compound  case  method  remark  energy change from the stoichiometric interface (relative to O2 at 0 K, uncorrected) [eV per O removed]
polar Pca2_1 Hf0.5Zr0.5O2(001) slab between the O faces of two IrO2(100) electrodes shorted together  8 cation planes thick, ordered alloy, rutile IrO2 strained to fit the film, abrupt single-domain model, polarization counted from cubic fluorite, with 1/2 O removed for each outermost cation at its top interface, polarized away from the top interface  spin-polarized r2SCAN+rVV10 on geometries relaxed without spin  not checked against measurements; the reference film became distorted at an interface; includes any change in the interface's reconstruction  2.68
a shorted capacitor of polar (Pca21) ZrO2 (001) between W(110) electrodes  8 cation planes thick, bcc W strained to fit the film, abrupt single-domain model, polarization counted from cubic fluorite, with 1 O removed for each outermost cation at its top interface, polarized away from the top interface  PBEsol on r2SCAN+rVV10 geometries  not checked against measurements; includes any change in the interface's reconstruction  4.20
MFM capacitor at 0 V (ferroelectric: Pca21 Hf0.5Zr0.5O2 (111), both electrodes: Ir (111))  6 cation planes thick, ordered alloy, fcc Ir strained to fit the film, abrupt single-domain model, polarization counted from cubic fluorite, with 1/2 O removed for each outermost cation at its top interface, polarized away from the top interface  RPBE on r2SCAN+rVV10 geometries  not checked against measurements; includes any change in the interface's reconstruction  2.51